1. Sr2AlSiP [P2_1/m], hole-type charge carriers: r2SCAN + spin-orbit coupling (remark: The undoped crystal's own electrons and holes change the coefficient by 10 μV/K or more up to 10¹⁸ per cm³ at 600 K and up to 10¹⁹ at 900 K, and the second set's often at heavier doping and lower temperature too. Those values hang on the gap, and on giving electrons and holes the same relaxation time. r2SCAN usually makes a gap too narrow. HSE06 gives these bands a gap of 0.73 eV) S (600 K, doping 1e+18 cm⁻³) 258 μV K⁻¹, S (600 K, doping 1e+19 cm⁻³) 318 μV K⁻¹, S (600 K, doping 1e+20 cm⁻³) 148 μV K⁻¹, S (600 K, doping 1e+21 cm⁻³) 31 μV K⁻¹
2. anti-Ruddlesden-Popper Ca4Sb2O [I4/mmm], hole-type charge carriers: r2SCAN + spin-orbit coupling S (600 K, doping 1e+18 cm⁻³) 525 μV K⁻¹, S (600 K, doping 1e+19 cm⁻³) 329 μV K⁻¹, S (600 K, doping 1e+20 cm⁻³) 151 μV K⁻¹, S (600 K, doping 1e+21 cm⁻³) 46 μV K⁻¹
3. barytocalcite Ba0.5Ca0.5CO3, hole-type charge carriers: r2SCAN + spin-orbit coupling S (600 K, doping 1e+18 cm⁻³) 727 μV K⁻¹, S (600 K, doping 1e+19 cm⁻³) 529 μV K⁻¹, S (600 K, doping 1e+20 cm⁻³) 332 μV K⁻¹, S (600 K, doping 1e+21 cm⁻³) 146 μV K⁻¹
4. Ba2Sr(BO3)2 [C2/m], hole-type charge carriers: HSE06 + spin-orbit coupling S (600 K, doping 1e+18 cm⁻³) 779 μV K⁻¹, S (600 K, doping 1e+19 cm⁻³) 581 μV K⁻¹, S (600 K, doping 1e+20 cm⁻³) 384 μV K⁻¹, S (600 K, doping 1e+21 cm⁻³) 197 μV K⁻¹
5. lithium monosilicide [I4_1/a], hole-type charge carriers: HSE06 + spin-orbit coupling S (600 K, doping 1e+18 cm⁻³) -10 μV K⁻¹, S (600 K, doping 1e+19 cm⁻³) 233 μV K⁻¹, S (600 K, doping 1e+20 cm⁻³) 193 μV K⁻¹, S (600 K, doping 1e+21 cm⁻³) 74 μV K⁻¹
6. Na2B2O4(OH)4·6H2O [P-1], electrons: r2SCAN + spin-orbit coupling S (600 K, doping 1e+18 cm⁻³) -693 μV K⁻¹, S (600 K, doping 1e+19 cm⁻³) -495 μV K⁻¹, S (600 K, doping 1e+20 cm⁻³) -298 μV K⁻¹, S (600 K, doping 1e+21 cm⁻³) -114 μV K⁻¹
7. BaCaSi [P4/nmm], conduction electrons: HSE06 + spin-orbit coupling S (600 K, doping 1e+18 cm⁻³) -356 μV K⁻¹, S (600 K, doping 1e+19 cm⁻³) -236 μV K⁻¹, S (600 K, doping 1e+20 cm⁻³) -93 μV K⁻¹
8. potassium sulfite [P-3m1], hole-type charge carriers: HSE06 + spin-orbit coupling (remark: The holes are so heavy that they may hop rather than move in bands, which the calculation assumes) S (600 K, doping 1e+18 cm⁻³) 818 μV K⁻¹, S (600 K, doping 1e+19 cm⁻³) 620 μV K⁻¹, S (600 K, doping 1e+20 cm⁻³) 422 μV K⁻¹, S (600 K, doping 1e+21 cm⁻³) 227 μV K⁻¹
9. TaVO5 [Pnma], hole-type charge carriers: HSE06 + spin-orbit coupling S (600 K, doping 1e+18 cm⁻³) 746 μV K⁻¹, S (600 K, doping 1e+19 cm⁻³) 547 μV K⁻¹, S (600 K, doping 1e+20 cm⁻³) 349 μV K⁻¹, S (600 K, doping 1e+21 cm⁻³) 150 μV K⁻¹
10. tungsten trioxide [Pnma], conduction electrons: r2SCAN + spin-orbit coupling (remark: The undoped crystal's own electrons and holes change the coefficient by 10 μV/K or more up to 10¹⁸ per cm³ at 900 K, and the second set's often at heavier doping and lower temperature too. Those values hang on the gap, and on giving electrons and holes the same relaxation time. r2SCAN usually makes a gap too narrow. HSE06 gives these bands a gap of 1.95 eV) S (600 K, doping 1e+18 cm⁻³) -629 μV K⁻¹, S (600 K, doping 1e+19 cm⁻³) -436 μV K⁻¹, S (600 K, doping 1e+20 cm⁻³) -260 μV K⁻¹, S (600 K, doping 1e+21 cm⁻³) -89 μV K⁻¹
11. AgZn2GaO4 [I-42m], hole-type charge carriers: r2SCAN + spin-orbit coupling (remark: The undoped crystal's own electrons and holes change the coefficient by 10 μV/K or more up to 10¹⁹ per cm³ at 600 K and up to 10²⁰ at 900 K, and the second set's often at heavier doping and lower temperature too. Those values, of which some even have their sign reversed, hang on the gap, and on giving electrons and holes the same relaxation time. r2SCAN usually makes a gap too narrow. HSE06 gives these bands a gap of 1.60 eV) S (600 K, doping 1e+18 cm⁻³) -277 μV K⁻¹, S (600 K, doping 1e+19 cm⁻³) 258 μV K⁻¹, S (600 K, doping 1e+20 cm⁻³) 427 μV K⁻¹, S (600 K, doping 1e+21 cm⁻³) 236 μV K⁻¹
12. RbSH [P21/m], holes: r2SCAN + spin-orbit coupling S (600 K, doping 1e+18 cm⁻³) 722 μV K⁻¹, S (600 K, doping 1e+19 cm⁻³) 524 μV K⁻¹, S (600 K, doping 1e+20 cm⁻³) 330 μV K⁻¹, S (600 K, doping 1e+21 cm⁻³) 161 μV K⁻¹